Calculated properties

compound & space group & method & result & measured \\
\hline
PbTiO3 & I4/mcm & DFT (PBE) & direction-averaged optical dielectric constant 8.540; n∞ (orientational average) 2.922 & PbTiO3 (P4mm): electronic permittivity = 6.25, refractive index = 2.668 (ceramic, at 633 nm) \\
FeCo2S4 & Fd-3m & DFT (PBEsol) & formation energy per atom -0.5 eV per atom & - \\
AlIn2As2Sb & P3m1 & DFT (PBEsol) & polycrystalline shear modulus in the Voigt-Reuss-Hill approximation 25.19 GPa; Young's modulus (Voigt–Reuss–Hill average) 65.35 GPa; stiffness matrix element C11 89.06 GPa; stiffness matrix element C12 38.05 GPa; stiffness matrix element C13 31.33 GPa; stiffness matrix element C33 104.3 GPa & - \\
Al2LuLaO6 & Imm2 & DFT (PBE) & CBM effective mass 0.96 m_0 & - \\